With r²SCAN+rVV10, we obtain for the band of the skeletal bend at CH bonded to two C and Hf (mixed with the bend of CH bonded to two C and Hf; skeletal bend at Hf bonded to 11 C and O; the higher in wavenumber of 2 such; 4 modes per cell) at the reacting site after the step O-H* + HfCp2Me2 → O-Hf(C5H5)2Me* + CH4 on Q³ α-cristobalite SiO2(101) surface (4.9 SiOH nm⁻²) (1.6 nm² per periodic cell) (remark: such values missed their lab check in r2SCAN+rVV10; the product may have lower forms) a harmonic band position averaged over modes with intensities as weights of 859 cm⁻¹ and a harmonic freq. (deuterated, H → D) of 797 cm⁻¹.